Calculated properties

With VASP (PBEsol, Makov-Payne), we obtain for fourfold vacancy beside Sn in polar HfO2 at Δμ(O) = −2 eV a depth of the first electron of 2.33 eV, an optical depth of the first electron of 3.61 eV and a correlation energy U of -0.445 eV.